Calculated properties

At the DFT (r2SCAN) level, the (11-20) facet of Ti₂PBi (P6₃/mmc) (film 7.3 angstroms in thickness) shows a surface energy of 1.43 J/m². At the DFT (PBEsol) level, a neutral Ga-on-As antisite defect (GaAs) (site 1 of 6) in In₆GaPAs₆ (R3m) (42-atom host supercell) (remark: doubtful) shows a net spin moment of the cell of 0.233 μB and a largest spin moment on one atom of 0.039 μB. At the hybrid DFT (HSE06) level, the neutral Br self-interstitial (Brᵢ) in In₂SnBr₂I₂ (P-1) (35-atom supercell, elemental reference states) (remark: doubtful: it includes the strain energy of another functional's geometry) shows a defect formation energy of 0.07 eV. At the DFT (r2SCAN) level, a neutral vacant La site (VLa) (5-fold site) in La₃Pt₂ (R-3) (30-atom host supercell) (remark: doubtful: a label or description may not fit the structure that was computed) shows a mean outward shift of the defect site's first shell of neighbours of -0.001 Å and a largest shift of a host atom of 3.322 Å.